Relaxed structures from a DFT study of these cases:
- a 2-atom In cluster on α-cristobalite SiO2(101) with 2.4 OSiMe3 and 2.4 OH per nm²
- a single In adatom on α-cristobalite SiO2(101) with 2.4 OSiMe3 and 2.4 OH per nm²
- a 3-atom In cluster on α-cristobalite SiO2(101) with 2.4 OSiMe3 and 2.4 OH per nm²
- a 4-atom In cluster on α-cristobalite SiO2(101) with 2.4 OSiMe3 and 2.4 OH per nm²
- a 5-atom In cluster on α-cristobalite SiO2(101) with 2.4 OSiMe3 and 2.4 OH per nm²
- a 6-atom In cluster on α-cristobalite SiO2(101) with 2.4 OSiMe3 and 2.4 OH per nm²

They can include metastable forms and reference structures, such as a clean host or a free molecule. Learned potentials proposed many of the starting structures, and made any amorphous part.

A slab (C12H48In5O64Si36, net moment 1 μB), relaxed in rev-vdW-DF2 with the first 40 atoms held:
165
Lattice="12.8567 0 0 -2.0524 12.6918 0 0 0 30.6" pbc="T T F"
H 7.08 2.814 2
H 3.353 5.987 2
H -0.375 9.16 2
H 8.755 12.333 2
H 1.73 0.184 2.474
H 10.859 3.357 2.474
H 7.132 6.53 2.474
H 3.405 9.703 2.474
O 5.86 1.102 3.332
O 2.133 4.275 3.332
O 11.262 7.448 3.332
O 7.535 10.621 3.332
Si 6.589 2.542 3.355
Si 2.862 5.715 3.355
Si -0.866 8.888 3.355
Si 8.264 12.061 3.355
Si 2.254 0.294 3.843
O 9.266 0.518 3.774
Si 11.383 3.467 3.843
O 5.539 3.691 3.774
Si 7.656 6.64 3.843
O 1.812 6.864 3.774
Si 3.929 9.813 3.843
O 10.942 10.037 3.774
O 0 2.816 3.898
O 9.129 5.989 3.898
O 5.402 9.162 3.898
O 1.675 12.335 3.898
Si 5.232 0.017 4.345
O 2.383 1.84 4.29
Si 1.505 3.19 4.345
O 11.512 5.013 4.29
Si 10.634 6.363 4.345
O 7.785 8.186 4.29
Si 6.907 9.536 4.345
O 4.058 11.358 4.29
O 7.806 2.577 4.414
O 4.078 5.75 4.414
O 0.351 8.923 4.414
O 9.48 12.096 4.414
Si 9.103 1.717 4.853
O 10.418 2.671 4.894
Si 5.378 4.887 4.867
O 6.689 5.846 4.893
Si 1.649 8.066 4.857
O 2.965 9.016 4.892
Si 10.779 11.231 4.873
O -0.766 12.192 4.892
O 5.289 0.642 5.846
O 10.673 7.01 5.839
O 1.514 3.808 5.864
O 6.941 10.158 5.858
O 8.859 1.099 6.329
O 1.409 7.476 6.347
O 5.178 4.28 6.362
O 10.583 10.627 6.371
O 9.577 5.083 7.242
Si 4.816 0.21 7.337
O 0.447 1.901 7.326
Si 10.22 6.577 7.338
O 5.852 8.237 7.282
O 2.09 11.423 7.257
Si 1.09 3.393 7.381
Si 6.485 9.733 7.36
O 11.082 0.51 7.672
O 3.624 6.891 7.684
Si 9.592 1.141 7.774
O 7.37 3.723 7.793
Si 5.86 4.316 7.841
Si 2.134 7.521 7.798
O -0.113 10.056 7.839
O 3.693 1.257 7.864
O 9.094 7.602 7.902
Si -1.62 10.663 7.866
O 5.355 10.757 7.932
O -0.025 4.41 7.999
Si 12.532 0.871 8.327
O 9.736 2.666 8.33
Si 8.885 4.051 8.297
O 11.495 6.642 8.339
Si 5.092 7.221 8.304
Si 1.394 10.422 8.343
O 6.069 0.27 8.369
O 2.373 3.466 8.378
O 5.942 5.839 8.422
O 2.249 9.035 8.396
O 7.731 9.798 8.398
O -1.519 12.188 8.438
O 8.699 0.266 8.798
O 4.972 3.404 8.846
O 1.261 6.619 8.816
Si 3.603 2.524 8.881
Si -0.117 5.762 8.908
Si 8.966 8.874 8.92
O 10.324 9.769 8.868
Si 5.281 12.076 8.889
O 12.395 1.468 9.842
O 8.959 4.624 9.822
O 5.003 7.823 9.82
H 11.963 2.333 9.943
H 4.578 8.689 9.938
O 1.444 11.052 9.851
H 8.472 5.437 10.032
H 1.103 11.954 9.984
O 3.354 1.954 10.375
O 8.705 8.337 10.416
O 5.106 11.661 10.443
O -0.332 5.429 10.479
H 0.059 8.567 10.559
H 7.7 2.14 10.814
H 11.201 8.266 10.916
H 5.986 1.725 11.045
C -0.64 8.189 11.321
H 9.901 0.215 11.354
H 0.894 3.615 11.446
H 3.906 4.884 11.357
H 6.894 5.959 11.403
H 6.313 9.813 11.439
C 6.986 1.654 11.498
H 2.301 6.761 11.556
Si -0.155 6.453 11.809
Si 5.424 12.571 11.829
Si 3.121 2.576 11.922
H 5.244 3.855 11.915
Si 8.063 8.092 11.94
H 0.741 1.961 12.078
C 4.187 4.106 12.083
H 8.507 5.587 12.107
C 7.652 6.277 12.143
C 1.304 2.902 12.173
H 5.611 8.372 12.201
H -0.563 8.867 12.186
C 6.479 9.047 12.206
C 7.26 12.551 12.214
H 6.987 2.234 12.436
C 1.621 6.52 12.389
H 7.644 11.567 12.514
H 10.568 5.637 12.827
H 3.211 0.276 12.861
H 1.96 5.587 12.853
H 3.376 11.636 12.865
H 9.5 0.559 13.048
C 3.63 1.256 13.14
H 4.103 4.544 13.091
C 11.622 5.689 13.137
H 7.186 6.144 13.137
H 1.719 7.323 13.138
H 9.572 9.727 13.055
H 4.717 1.153 13.226
H 1.132 3.298 13.187
H 10.236 8.084 13.211
C 9.308 8.668 13.215
H 6.52 9.545 13.187
C 4.414 11.791 13.195
H 11.972 4.66 13.32
H 4.82 10.813 13.483
H 3.233 1.507 14.137
H 11.681 6.246 14.085
H 4.397 12.43 14.092
H 8.859 8.58 14.219
In 10.739 2.458 15.007
In 8.776 4.669 16.049
In 6.038 5.616 16.018
In 5.182 2.862 16.419
In 7.937 1.974 16.458

A slab (C12H48In5O64Si36, net moment 1 μB), relaxed in PBEsol with the first 40 atoms held:
165
Lattice="12.8567 0 0 -2.0524 12.6918 0 0 0 30.6" pbc="T T F"
H 7.08 2.814 2
H 3.353 5.987 2
H -0.375 9.16 2
H 8.755 12.333 2
H 1.73 0.184 2.474
H 10.859 3.357 2.474
H 7.132 6.53 2.474
H 3.405 9.703 2.474
O 5.86 1.102 3.332
O 2.133 4.275 3.332
O 11.262 7.448 3.332
O 7.535 10.621 3.332
Si 6.589 2.542 3.355
Si 2.862 5.715 3.355
Si -0.866 8.888 3.355
Si 8.264 12.061 3.355
Si 2.254 0.294 3.843
O 9.266 0.518 3.774
Si 11.383 3.467 3.843
O 5.539 3.691 3.774
Si 7.656 6.64 3.843
O 1.812 6.864 3.774
Si 3.929 9.813 3.843
O 10.942 10.037 3.774
O 0 2.816 3.898
O 9.129 5.989 3.898
O 5.402 9.162 3.898
O 1.675 12.335 3.898
Si 5.232 0.017 4.345
O 2.383 1.84 4.29
Si 1.505 3.19 4.345
O 11.512 5.013 4.29
Si 10.634 6.363 4.345
O 7.785 8.186 4.29
Si 6.907 9.536 4.345
O 4.058 11.358 4.29
O 7.806 2.577 4.414
O 4.078 5.75 4.414
O 0.351 8.923 4.414
O 9.48 12.096 4.414
Si 1.652 8.069 4.847
Si 9.107 1.718 4.851
O 10.413 2.675 4.884
Si 5.379 4.889 4.864
O 6.687 5.846 4.883
O 2.963 9.019 4.882
Si 10.781 11.237 4.855
O -0.768 12.193 4.881
O 5.277 0.648 5.846
O 10.653 6.981 5.847
O 1.518 3.807 5.859
O 6.953 10.151 5.854
O 8.9 1.099 6.333
O 1.428 7.477 6.333
O 10.579 10.627 6.341
O 5.193 4.295 6.366
O 0.386 1.938 7.287
O 9.517 5.14 7.334
O 5.881 8.278 7.335
O 2.116 11.447 7.257
Si 4.829 0.234 7.351
Si 1.066 3.405 7.37
Si 10.215 6.607 7.362
Si 6.531 9.762 7.372
O 3.644 6.93 7.687
O 11.077 0.534 7.78
Si 9.594 1.177 7.796
Si 2.149 7.54 7.78
O -0.083 10.073 7.755
Si -1.577 10.698 7.803
O 3.724 1.275 7.918
O 7.321 3.747 7.888
Si 5.814 4.353 7.867
O 9.135 7.674 7.916
O 5.422 10.807 7.93
O -0.02 4.455 7.97
Si 12.565 0.891 8.33
O 9.716 2.716 8.302
Si 8.836 4.077 8.344
O 11.505 6.664 8.332
Si 5.096 7.266 8.332
Si 1.405 10.427 8.302
O -1.444 12.229 8.327
O 6.093 0.284 8.363
O 2.329 3.439 8.383
O 5.918 5.872 8.431
O 2.272 9.056 8.354
O 7.792 9.855 8.384
O 8.689 0.341 8.84
O 1.269 6.65 8.795
O 10.39 9.843 8.843
Si 3.567 2.545 8.924
O 4.908 3.466 8.87
Si -0.105 5.791 8.891
Si 9.036 8.95 8.916
Si 5.303 12.107 8.898
O 1.421 11.012 9.82
O 12.603 1.425 9.857
O 8.953 4.596 9.901
O 5.002 7.844 9.852
H 4.644 8.739 9.976
H 0.83 11.758 10.024
H 11.896 2.014 10.228
O 3.335 2.044 10.434
H 8.189 4.957 10.423
O 8.814 8.465 10.437
O 5.112 11.638 10.433
O -0.318 5.479 10.469
H 0.067 8.642 10.457
H 7.324 1.97 10.774
H 5.576 1.685 10.95
H -0.856 12.586 11.038
H 11.296 8.243 11.059
H 8.796 11.522 11.079
H 0.726 3.375 11.323
C -0.491 8.23 11.313
C 6.549 1.559 11.445
H 2.397 7.471 11.403
H 2.48 5.704 11.475
In 10.286 3.359 11.646
H 6.177 9.818 11.6
H 10.367 10.832 11.554
Si 0.129 6.524 11.728
C 9.304 10.901 11.834
C 1.841 0.069 11.915
Si 2.578 1.782 11.902
C 1.986 6.585 11.911
Si 8.57 9.19 11.93
Si 4.934 12.491 11.872
H 0.548 11.968 12.005
In 5.839 5.393 12.085
H 6.369 8.123 12.102
H 9.38 0.372 12.235
C 1.29 3.08 12.22
H -0.324 8.917 12.16
C 6.741 9.151 12.27
H 2.715 11.459 12.269
H 6.548 2.176 12.362
H 1.766 3.978 12.647
H 9.24 11.427 12.8
C 3.664 11.518 12.824
C 6.525 12.601 12.835
H -0.867 12.668 12.798
H 0.573 2.693 12.963
H 2.289 6.633 12.97
H 4.036 10.488 12.956
H 11.071 5.762 13.149
H 9.089 7.146 13.23
H 10.509 8.233 13.21
H 6.892 11.634 13.205
H 4.572 1.123 13.289
C 3.81 1.913 13.293
H 4.321 2.894 13.286
C -0.688 5.84 13.258
C 9.412 8.203 13.264
H 6.516 9.419 13.315
In 8.241 4.523 13.428
H -0.292 4.845 13.514
H 8.397 0.563 13.707
H 3.471 11.931 13.826
H -0.504 6.502 14.121
H 3.254 1.844 14.244
H 9.104 8.6 14.246
In 5.068 5.405 14.856
In 7.43 4.406 16.149

A slab (C12H48In5O64Si36, net moment 1 μB), relaxed in rev-vdW-DF2 with the first 40 atoms held:
165
Lattice="12.8567 0 0 -2.0524 12.6918 0 0 0 30.6" pbc="T T F"
H 7.08 2.814 2
H 3.353 5.987 2
H -0.375 9.16 2
H 8.755 12.333 2
H 1.73 0.184 2.474
H 10.859 3.357 2.474
H 7.132 6.53 2.474
H 3.405 9.703 2.474
O 5.86 1.102 3.332
O 2.133 4.275 3.332
O 11.262 7.448 3.332
O 7.535 10.621 3.332
Si 6.589 2.542 3.355
Si 2.862 5.715 3.355
Si -0.866 8.888 3.355
Si 8.264 12.061 3.355
Si 2.254 0.294 3.843
O 9.266 0.518 3.774
Si 11.383 3.467 3.843
O 5.539 3.691 3.774
Si 7.656 6.64 3.843
O 1.812 6.864 3.774
Si 3.929 9.813 3.843
O 10.942 10.037 3.774
O 0 2.816 3.898
O 9.129 5.989 3.898
O 5.402 9.162 3.898
O 1.675 12.335 3.898
Si 5.232 0.017 4.345
O 2.383 1.84 4.29
Si 1.505 3.19 4.345
O 11.512 5.013 4.29
Si 10.634 6.363 4.345
O 7.785 8.186 4.29
Si 6.907 9.536 4.345
O 4.058 11.358 4.29
O 7.806 2.577 4.414
O 4.078 5.75 4.414
O 0.351 8.923 4.414
O 9.48 12.096 4.414
Si 9.105 1.714 4.858
O 10.415 2.673 4.894
Si 5.377 4.885 4.871
O 6.688 5.845 4.893
Si 1.651 8.066 4.85
O 2.964 9.019 4.892
Si 10.78 11.234 4.861
O -0.766 12.193 4.891
O 5.284 0.654 5.846
O 10.655 6.995 5.845
O 1.512 3.812 5.865
O 6.957 10.164 5.852
O 8.89 1.078 6.335
O 1.421 7.458 6.33
O 10.578 10.606 6.342
O 5.181 4.27 6.365
O 2.102 11.441 7.242
Si 4.812 0.236 7.344
O 0.385 1.916 7.275
O 9.5 5.116 7.281
Si 10.187 6.593 7.348
O 5.859 8.27 7.296
Si 1.046 3.398 7.374
Si 6.509 9.76 7.361
O 3.642 6.881 7.69
O 11.074 0.491 7.781
Si 9.592 1.149 7.799
Si 2.149 7.51 7.777
O -0.08 10.033 7.772
Si -1.578 10.664 7.808
O 3.696 1.282 7.888
O 7.32 3.694 7.879
Si 5.817 4.324 7.864
O 9.085 7.649 7.898
O 5.387 10.805 7.906
O -0.06 4.432 7.982
Si 12.567 0.863 8.321
O 9.735 2.695 8.293
Si 8.841 4.053 8.316
O 11.463 6.649 8.344
Si 5.105 7.242 8.309
O 2.294 9.034 8.342
Si 1.417 10.405 8.296
O -1.436 12.2 8.332
O 6.065 0.286 8.379
O 2.3 3.44 8.409
O 5.951 5.857 8.403
O 7.759 9.844 8.394
O 8.674 0.323 8.846
O 1.246 6.63 8.781
O 10.371 9.806 8.834
Si 3.549 2.535 8.924
O 4.894 3.458 8.878
Si -0.136 5.779 8.897
Si 9.005 8.923 8.909
Si 5.279 12.093 8.896
O 12.603 1.422 9.846
O 5.028 7.834 9.83
O 1.452 11.001 9.816
O 8.966 4.604 9.864
H 4.594 8.694 9.967
H 0.869 11.751 10.022
H 11.885 1.989 10.214
H 8.214 5.024 10.349
H -0.045 8.662 10.325
O 3.329 1.985 10.423
O 8.787 8.433 10.433
O 5.091 11.605 10.428
O -0.328 5.506 10.489
H 7.302 1.932 10.767
H 5.557 1.645 10.915
H 11.245 8.248 11.048
H 8.722 11.532 10.954
H -0.868 12.544 11.052
H 0.769 3.401 11.241
C -0.532 8.283 11.235
H 2.531 5.892 11.269
H 2.374 7.657 11.287
C 6.516 1.527 11.429
H 10.308 10.863 11.403
H 6.143 9.747 11.56
In 10.257 3.318 11.73
Si 0.158 6.608 11.692
C 9.256 10.94 11.715
C 2.029 6.731 11.773
C 1.789 0.066 11.945
Si 2.559 1.772 11.897
Si 8.553 9.216 11.904
Si 4.899 12.456 11.871
In 5.78 5.318 12.025
H -0.335 9.018 12.034
H 0.485 11.965 12.095
H 9.347 0.332 12.227
C 1.315 3.132 12.153
H 6.387 8.096 12.176
H 6.499 2.151 12.337
C 6.724 9.141 12.268
H 2.679 11.411 12.271
H 1.83 4.028 12.529
H 9.228 11.499 12.662
H 1.1 0.016 12.804
H 2.389 6.743 12.813
C 3.631 11.463 12.818
C 6.488 12.604 12.85
H 0.582 2.821 12.915
H 4.004 10.432 12.93
H 9.312 7.215 13.159
C 3.771 1.903 13.315
H 4.304 2.868 13.305
H 11.222 5.832 13.262
C -0.546 5.986 13.308
C 9.449 8.304 13.269
H 10.525 8.515 13.301
H 6.499 9.47 13.294
H 6.849 11.667 13.288
H 4.51 1.096 13.351
In 8.215 4.618 13.488
H -0.076 5.044 13.623
H 8.355 0.621 13.675
H 3.445 11.86 13.827
H -0.359 6.729 14.1
H 9.015 8.588 14.241
H 3.188 1.866 14.252
In 4.932 5.563 14.828
In 7.345 4.682 16.239

A slab (C12H48In6O64Si36), relaxed in r2SCAN+rVV10 with the first 40 atoms held:
166
Lattice="12.8567 0 0 -2.0524 12.6918 0 0 0 30.6" pbc="T T F"
H 7.08 2.814 2
H 3.353 5.987 2
H -0.375 9.16 2
H 8.755 12.333 2
H 1.73 0.184 2.474
H 10.859 3.357 2.474
H 7.132 6.53 2.474
H 3.405 9.703 2.474
O 5.86 1.102 3.332
O 2.133 4.275 3.332
O 11.262 7.448 3.332
O 7.535 10.621 3.332
Si 6.589 2.542 3.355
Si 2.862 5.715 3.355
Si -0.866 8.888 3.355
Si 8.264 12.061 3.355
Si 2.254 0.294 3.843
O 9.266 0.518 3.774
Si 11.383 3.467 3.843
O 5.539 3.691 3.774
Si 7.656 6.64 3.843
O 1.812 6.864 3.774
Si 3.929 9.813 3.843
O 10.942 10.037 3.774
O 0 2.816 3.898
O 9.129 5.989 3.898
O 5.402 9.162 3.898
O 1.675 12.335 3.898
Si 5.232 0.017 4.345
O 2.383 1.84 4.29
Si 1.505 3.19 4.345
O 11.512 5.013 4.29
Si 10.634 6.363 4.345
O 7.785 8.186 4.29
Si 6.907 9.536 4.345
O 4.058 11.358 4.29
O 7.806 2.577 4.414
O 4.078 5.75 4.414
O 0.351 8.923 4.414
O 9.48 12.096 4.414
Si 9.104 1.722 4.836
Si 5.377 4.892 4.847
Si 1.649 8.069 4.84
O 10.41 2.672 4.867
O 6.681 5.845 4.867
O 2.957 9.016 4.866
Si 10.778 11.235 4.854
O -0.774 12.191 4.866
O 5.276 0.638 5.835
O 1.521 3.804 5.85
O 10.671 7.003 5.828
O 6.939 10.15 5.846
O 8.886 1.118 6.31
O 5.183 4.294 6.333
O 1.432 7.485 6.325
O 10.59 10.639 6.345
O 9.627 5.067 7.231
O 2.139 11.402 7.241
Si 4.848 0.186 7.324
O 0.502 1.888 7.307
Si 10.259 6.554 7.321
O 5.897 8.219 7.269
Si 6.519 9.708 7.342
Si 1.133 3.373 7.361
O 11.11 0.574 7.646
Si 9.611 1.155 7.749
O 7.388 3.767 7.718
O 3.646 6.936 7.658
Si 5.875 4.318 7.794
Si 2.148 7.524 7.769
O -0.097 10.097 7.777
Si -1.607 10.668 7.824
O 3.74 1.206 7.902
O 9.148 7.563 7.915
O 5.406 10.717 7.94
O 0.034 4.378 7.998
O 6.131 0.238 8.299
Si 12.562 0.88 8.294
O 9.697 2.665 8.328
O 2.434 3.434 8.317
Si 8.884 4.059 8.26
O 11.555 6.61 8.275
Si 5.112 7.22 8.273
O 7.788 9.765 8.334
Si 1.401 10.419 8.301
O 5.921 5.826 8.389
O 2.221 9.026 8.373
O -1.538 12.18 8.403
O 8.745 0.232 8.736
O 5.019 3.372 8.778
O 1.299 6.59 8.763
O 10.363 9.747 8.808
Si 5.329 12.061 8.841
Si 3.651 2.512 8.852
Si -0.073 5.742 8.866
Si 9.013 8.861 8.878
O 12.456 1.476 9.799
O 8.912 4.654 9.767
O 5.045 7.817 9.781
O 1.432 11.052 9.795
H 12.075 2.352 9.918
H 8.431 5.467 9.947
H 4.631 8.675 9.915
H 1.06 11.93 9.927
O 3.402 2.017 10.361
O -0.311 5.426 10.424
O 8.738 8.368 10.376
O 5.142 11.687 10.392
H -0.005 8.539 10.473
H 7.656 2.125 10.612
H 5.96 1.738 10.918
H 11.161 8.215 10.861
H 3.925 4.992 11.072
C -0.679 8.158 11.246
C 6.966 1.685 11.337
H 6.855 6.046 11.312
H 6.344 9.841 11.272
H 9.863 0.381 11.353
H 0.953 3.677 11.406
H 2.266 6.767 11.451
H 5.281 4.037 11.668
Si -0.168 6.442 11.747
Si 5.418 12.631 11.744
Si 3.209 2.732 11.857
C 4.234 4.29 11.852
Si 8.066 8.134 11.869
H 0.871 2.045 12.069
C 1.396 3.001 12.137
H 8.424 5.635 12.056
C 7.594 6.342 12.064
H -0.602 8.841 12.095
C 6.525 9.152 12.098
H 7.003 2.313 12.233
H 5.648 8.513 12.209
C 7.229 12.654 12.178
C 1.607 6.556 12.297
H 7.64 11.672 12.413
H 10.576 5.62 12.735
H 4.174 4.823 12.806
H 1.972 5.657 12.794
H 3.324 11.815 12.771
H 3.361 0.566 13.044
H 7.087 6.249 13.033
H 1.712 7.391 12.997
H 9.607 9.688 13.018
H 6.621 9.75 13.009
H 9.438 0.604 13.05
H 1.222 3.411 13.136
C 11.616 5.684 13.063
C 4.37 11.864 13.08
H 4.893 1.436 13.161
C 3.811 1.555 13.164
H 10.197 8.031 13.177
C 9.3 8.648 13.164
H 11.955 4.669 13.284
H 4.693 10.838 13.273
H 11.646 6.256 13.994
H 4.42 12.428 14.015
H 3.514 1.929 14.149
H 8.831 8.578 14.151
In 6.528 3.789 15.042
In 6.245 10.315 15.869
In 6.202 6.965 16.006
In 4.083 5.165 16.107
In 1.685 6.668 16.085
In 3.865 8.483 16.096

A slab (C12H48In6O64Si36), relaxed in r2SCAN+rVV10 with the first 40 atoms held:
166
Lattice="12.8567 0 0 -2.0524 12.6918 0 0 0 30.6" pbc="T T F"
H 7.08 2.814 2
H 3.353 5.987 2
H -0.375 9.16 2
H 8.755 12.333 2
H 1.73 0.184 2.474
H 10.859 3.357 2.474
H 7.132 6.53 2.474
H 3.405 9.703 2.474
O 5.86 1.102 3.332
O 2.133 4.275 3.332
O 11.262 7.448 3.332
O 7.535 10.621 3.332
Si 6.589 2.542 3.355
Si 2.862 5.715 3.355
Si -0.866 8.888 3.355
Si 8.264 12.061 3.355
Si 2.254 0.294 3.843
O 9.266 0.518 3.774
Si 11.383 3.467 3.843
O 5.539 3.691 3.774
Si 7.656 6.64 3.843
O 1.812 6.864 3.774
Si 3.929 9.813 3.843
O 10.942 10.037 3.774
O 0 2.816 3.898
O 9.129 5.989 3.898
O 5.402 9.162 3.898
O 1.675 12.335 3.898
Si 5.232 0.017 4.345
O 2.383 1.84 4.29
Si 1.505 3.19 4.345
O 11.512 5.013 4.29
Si 10.634 6.363 4.345
O 7.785 8.186 4.29
Si 6.907 9.536 4.345
O 4.058 11.358 4.29
O 7.806 2.577 4.414
O 4.078 5.75 4.414
O 0.351 8.923 4.414
O 9.48 12.096 4.414
Si 9.104 1.722 4.834
Si 5.378 4.893 4.846
Si 1.647 8.067 4.841
O 10.411 2.672 4.867
O 6.681 5.848 4.867
O 2.956 9.016 4.868
Si 10.778 11.234 4.857
O -0.774 12.192 4.867
O 5.268 0.63 5.838
O 1.529 3.799 5.849
O 10.679 7.012 5.825
O 6.926 10.165 5.841
O 8.889 1.118 6.309
O 5.194 4.295 6.333
O 1.426 7.471 6.321
O 10.597 10.641 6.352
O 9.631 5.079 7.213
Si 4.841 0.209 7.337
O 0.52 1.895 7.338
Si 10.259 6.567 7.319
O 5.855 8.254 7.255
Si 6.499 9.734 7.339
O 2.116 11.431 7.291
Si 1.141 3.386 7.364
O 11.119 0.578 7.641
Si 9.623 1.166 7.742
O 7.399 3.779 7.733
O 3.635 6.907 7.658
Si 5.89 4.342 7.791
Si 2.145 7.516 7.764
O -0.106 10.09 7.813
Si -1.616 10.665 7.839
O 3.745 1.254 7.893
O 9.142 7.573 7.907
O 0.034 4.398 7.97
O 5.402 10.75 7.956
O 6.132 0.276 8.302
Si 12.565 0.881 8.305
O 9.723 2.68 8.308
O 2.437 3.472 8.325
Si 8.904 4.071 8.251
O 11.545 6.619 8.288
Si 5.1 7.232 8.258
O 2.246 9.027 8.335
O 7.774 9.774 8.323
Si 1.399 10.407 8.325
O 5.944 5.859 8.365
O -1.54 12.178 8.421
O 8.752 0.258 8.74
O 5.027 3.416 8.785
O 1.284 6.613 8.778
O 10.341 9.752 8.821
Si 3.662 2.552 8.851
Si -0.079 5.746 8.863
Si 8.988 8.864 8.878
Si 5.328 12.101 8.851
O 12.438 1.468 9.815
O 8.963 4.667 9.757
O 5.028 7.828 9.767
O 1.452 10.965 9.846
H 12.054 2.344 9.93
H 4.606 8.683 9.897
H 8.429 5.439 9.969
H 0.905 11.712 10.108
O 3.426 2.075 10.368
O -0.309 5.374 10.409
O 8.684 8.368 10.368
O 5.142 11.763 10.41
H 7.76 2.217 10.609
H -0.153 8.482 10.605
H 11.004 8.057 10.838
H 6.058 1.858 10.909
H 3.773 5.137 10.995
H 6.705 6.058 11.052
H 9.932 0.373 11.275
C 7.062 1.788 11.333
C -0.869 8.033 11.301
H 6.318 9.886 11.255
H 0.937 3.696 11.381
H 5.203 4.258 11.542
Si 7.531 0.029 11.74
H 2.096 6.884 11.74
Si 3.225 2.848 11.826
C 4.152 4.459 11.763
Si -0.314 6.327 11.783
Si 7.937 8.073 11.82
C 7.361 6.304 11.892
H 0.919 2.046 11.982
H 8.167 5.571 11.959
C 1.4 3.022 12.103
C 6.472 9.192 12.081
C 7.303 12.685 12.123
H 7.102 2.421 12.224
H 5.559 8.606 12.196
H -0.906 8.681 12.182
H 7.674 11.689 12.364
C 1.397 6.514 12.493
H 10.406 5.362 12.567
H 4.105 4.985 12.72
H 6.755 6.189 12.795
H 3.398 11.975 12.785
H 1.801 5.595 12.914
In -1.598 12.071 12.855
H 9.569 0.639 12.98
C 11.416 5.449 12.973
H 6.611 9.78 12.99
H 3.451 0.776 13.125
H 4.99 1.648 13.125
H 1.176 3.389 13.108
H 11.786 4.435 13.149
H 9.562 9.41 13.107
C 4.441 12.017 13.113
C 3.911 1.773 13.176
H 9.999 7.706 13.191
C 9.158 8.396 13.181
H 1.357 7.256 13.298
H 4.748 10.999 13.359
In 0.783 10.684 13.677
H 11.358 5.955 13.939
H 4.486 12.616 14.026
H 3.666 2.214 14.146
H 8.653 8.326 14.149
In 10.109 11.541 15.48
In 0.715 1.344 15.59
In -0.354 10.149 16.276
In 1.085 12.678 16.334
